Simulation summary

formula	symmetry	theory	average Mo-site bond length (6 nearest neighbors) [Å]
MoSn2S2Se4	P-3m1	r2SCAN+rVV10	2.497